SCAN run on Bi4O4TeSe [Cmmm] (remark: doubtful: the gap is so narrow that the bands may be inverted) finished: electron band mass = 0.15 m0